DFT results

| Compound | Space group | System | Theory | Remark | Result | measured |
|---|---|---|---|---|---|---|
| InAlPSb | Pmm2 | neutral Al vacancy, 32-atom cell | r2SCAN | doubtful: the moment doesn't fit the electron count, so bands are partly filled on this k-mesh | net spin moment of the cell 1.152 μB; largest spin moment on one atom 0.134 μB | - |
| V6Ni16Si7 | Fm-3m | neutral Ni-on-Si antisite (site 2 of 2), 29-atom cell, from the pure elements | PBE | - | formation energy 2.6 eV | - |
| ordered Zr₀.₅Ti₀.₅O₂ (001) surface | P2/c | t_film = 10.3 Å | PBE | - | electron affinity 3.9 eV | - |
| Ba₂Ca₄LiN₂Na | Amm2 | - | PBEsol | - | density 2.523 g/cm³; mean distance to the nearest neighbour 2.707 Å; lattice constant a 6.376 Å; lattice constant b 7.352 Å; lattice constant c 13.84 Å; mean distance from Ba to its 2 nearest neighbours 2.791 Å | - |
| InAlO3 | R32 | neutral O vacancy (next to 2 Al), 40-atom cell, from the pure elements | SevenNet-0+D3(BJ) (machine-learned potential) | - | formation energy 5.1 eV | - |
| CdI₂Mg₃N₂ | Cmm2 | - | PBEsol | - | volume 22 Å³ per atom | - |
| Ge₂O₆Sn | C2 | - | SevenNet-l3i5+D3(BJ) (machine-learned potential) | - | volume 15 Å³ per atom | - |
| AlBN₂ (010) surface | Pmn2₁ | t_film = 20.2 Å | RPBE | - | ionization energy 4.6 eV | - |
| AlAs₄Ga₄Sb | Cm | - | MACE-MPA-0 (machine-learned potential) | - | shear modulus (Hill average) 29.98 GPa; Young's modulus (Hill average) 77.09 GPa | - |
| IPZr | - | 2D sheet | PBE0@PBE | - | computed widest gap near the Fermi level 3.191 eV; computed gap between filled and empty levels 3.191 eV | - |
| zinc-blende GaP | F-43m | (110) surface, 13.5 Å film | PBEsol | - | mean distance to the nearest neighbour 2.339 Å; distance between the film's outermost nuclei 11.96 Å; shortest distance between two atoms 2.318 Å | - |
| ordered MoAs₀.₅P₀.₅ | Pmn2₁ | - | MACE-MPA-0 (machine-learned potential) | - | shear modulus (Hill average) 114.0 GPa; Young's modulus (Hill average) 289.7 GPa; Poisson's ratio (Hill average) 0.270; longitudinal speed of sound in a polycrystal 6.707 km/s; transverse speed of sound in a polycrystal 3.765 km/s; elastic Debye temperature 501.8 K | - |
| Al₂CuTi (100) surface | Pmn2₁ | t_film = 8.2 Å | PBEsol | - | density of states within about 0.2 eV of the Fermi level 0.729 states/eV per atom | - |
| Ta2NbSnTe4Se4 | - | sheet | PBE | - | work function 4.8 eV | - |
| ordered InTe₀.₅S₀.₅ | Pmn2₁ | - | TPSS | doubtful: it includes the strain energy of another functional's geometry | formation energy -0.4 eV per atom | - |
| C (111) surface | Fd3̄m | 10.3 Å film with H-terminated surfaces | HSE06@PBE | - | computed smallest direct gap 3.470 eV | bulk C (diamond, Fd-3m): smallest direct gap = 7.02 eV (single crystal, 295 K, reflectance) |
| PtSSe | P2₁/m | - | PBE+D3(BJ) | - | lattice constant a 4.744 Å; lattice constant b 3.679 Å; lattice constant c 6.366 Å; density 9.150 g/cm³; mean distance to the nearest neighbour 2.437 Å; β of the conventional cell 90.26 ° | - |
| ordered Ge₀.₂₅Si₀.₇₅ (112̄0) surface | P3m1 | 3.9 Å film with H-terminated surfaces | LDA | - | computed band gap 2.9 eV | - |
| ordered TiGe₀.₅Si₁.₅ | C2 | - | PBEsol | doubtful: it includes the strain energy of another functional's geometry | formation energy -0.6 eV per atom | - |
| SeTeZr | P3m1 | - | LDA | - | density of states within about 0.4 eV of the Fermi level 0.266 states/eV per atom | - |
| Ge₂Si₃Sn (112̄0) surface | P3m1 | 8.1 Å film with H-terminated surfaces | r2SCAN | - | surface energy relative to the bulk and H2 molecules 0.173 J/m² | - |
| ordered Sn₀.₅Ge₀.₅O₂ (100) surface | Cmmm | t_film = 12.9 Å | LDA | - | computed band gap 0.6 eV | - |
| MoS₄Zr | R3m | Ta substituting for Zr, sublattice concentration 1/4 | GFN1-xTB (tight binding) | - | density of states within about 0.4 eV of the Fermi level 0.260 states/eV per atom | - |
| Mo₂Ta (100) surface | Fmmm | t_film = 6.3 Å | PBEsol | - | density of states within about 0.2 eV of the Fermi level 1.335 states/eV per atom | - |